Computed values

formula	symmetry	system	theory	remark	on-site force constant (stiffest axis, with all other atoms held) [eV/Å²]	on-site force constant (middle axis, with all other atoms held) [eV/Å²]	on-site force constant (softest axis, with all other atoms held) [eV/Å²]
cubic Sc$_{2}$O$_{3}$	-	N-on-O substitution complexed with a Zr-on-Sc substitution, charge 0, C1 symmetry, atom: the defect's N, with 1 Zr and 3 Sc as neighbours	DFT-r2SCAN	-	23.7	15.3	12.3
4H-SiC	No. 186	C-on-Si antisite defect complexed with a vacancy on the Si sublattice, 4H polytype, charge -2, Cs symmetry, atom: the defect's C, with 4 C as neighbours	DFT-r2SCAN	the ground state's spin is unsure; further local modes may be missing	25.4	20.2	16.4
hexagonal GaN	-	F-on-N substitution complexed with a P-on-N substitution, charge +2, Cs symmetry, atom: the defect's P, with 4 Ga as neighbours	DFT-r2SCAN	-	25.3	19.4	19.1